TaSb2(20-1) (C2/m)/Ga2O3(01-12) (R-3c); r²SCAN+rVV10 with HSE06 band edges (remark: this method failed a lab check: a barrier's change between two metals on one substrate); electron injection barrier: 1.15 eV; hole injection barrier: 3.48 eV
NbB(010) (Cmcm) grown on Ta2C(10-10) (P-3m1); r²SCAN+rVV10; work of interfacial separation: 5.26 J/m2; shortest film–substrate distance: 2.41 Å; contact potential difference: 0.40 eV
P-6m2 WN(0001) on Fddd Ag2SO4(001); r²SCAN+rVV10 (remark: this method failed a lab check: work of separation); work of interfacial separation: 2.26 J/m2
Ru(0001) contact to Bi2Se3 monolayer; r²SCAN+rVV10; work per unit area to rigidly separate the interface: 1.805 J/m2; interlayer distance: 2.182 Å; WF of the contact: 5.144 eV; VL shift on addition of the two-dimensional layer: -0.422 eV
Pd3Sn(100) (Pm-3m)/Ta3N5(001) (Cmcm); r²SCAN+rVV10 with HSE06 band edges (remark: this method failed a lab check: a barrier's change between two metals on one substrate); electron injection barrier: 0.97 eV; hole injection barrier: 1.27 eV
LaRu2 contact on Si(001); r²SCAN with HSE06 band edges (remark: this method failed its lab check); electron injection barrier: 0.10 eV; hole injection barrier: 1.02 eV
LaSi2 contact on GaAs(001); DFT (r2SCAN); interfacial energy γ: 0.02 J/m2
Dy2O3(110) (Ia-3) grown on ZrO2(110) (Pca21); r²SCAN+rVV10; work of interfacial separation: 3.25 J/m2; shortest film–substrate distance: 2.09 Å; interface dipole potential: -1.10 eV
Cmce Ba2PdF6(100) on Fm-3m SnTe(100); r²SCAN+rVV10; work of interfacial separation: 0.74 J/m2; shortest film–substrate distance: 2.20 Å; interface dipole potential: 0.18 eV
CuAlTe2(103) (I-42d) grown on AgInSe2(103) (I-42d), lattice match 2; r²SCAN+rVV10; work of separation (WoS): 1.33 J/m2; shortest cross-interface distance d_min: 2.41 Å; interface dipole energy: -0.23 eV
RhTe(10-10) (P63/mmc)/Bi2MgO6(110) (P42/mnm); r²SCAN+rVV10 with HSE06 band edges (remark: this method failed a lab check: a barrier's change between two metals on one substrate); electron injection barrier: -0.79 eV; hole injection barrier: 1.86 eV
ScCu2Ga contact on Si(111); DFT (r2SCAN); interfacial energy γ: 0.07 J/m2
crystalline HfC/HfSiO4 gate stack; r²SCAN with HSE06 band edges (remark: a learned potential made the glass; doubtful); hole injection barrier: 4.105 eV
Hf2Si(211) (I4/mcm)/CaIn2P2(0001) (P63/mmc); r²SCAN+rVV10 with HSE06 band edges (remark: this method failed a lab check: a barrier's change between two metals on one substrate); electron injection barrier: 1.06 eV; hole injection barrier: 0.08 eV
AlGaN (Al fraction 0.6875)/AlGaN (Al fraction 0.9375), pseudomorphic on AlN(0001); HSE06 with spin–orbit coupling; conduction band offset ΔEc (positive if lower in Al0.6875Ga0.3125N): 0.425 eV; computed band gap of Al0.6875Ga0.3125N: 4.797 eV; computed band gap of Al0.9375Ga0.0625N: 5.474 eV
Ni(100) (Fm-3m) grown on GeAsSe(001) (Pnna); r²SCAN+rVV10 (remark: this method failed a lab check: work of separation); work of interfacial separation: 2.34 J/m2